With WC, we obtain for Li3Lu3ZnAg2 (P-6, no. 174) (remark: doubtful: it includes the strain energy of another functional's geometry) an energy of mixing from LiLuZn and LiLuAg in the P-62m structure of 4.041 meV/atom.